DFT results

compound & system & functional & entropy minus the summed entropies of the isolated reactants, all at 1 bar and 298 K [J/(mol K)] & length of the extra nickel-carbon bond connecting the two reaction partners [Å] & MBO(Ni–C) for the additional bond between reactants 1 and 2 & total Hirshfeld charge of the reactant 1 fragment [e] & spin density summed over the first reactant's atoms \\
\hline
reactant complex of the gas-phase abstraction Ni(EtCp)2 + CH3 → Ni(cyclo[C(CHCH3)CHCHCHCH])(EtCp) + CH4 & spin-1/2 state & ωB97X-D3(BJ) & -166.8 & 1.93 & 0.99 & 0.09 & 1.07 \\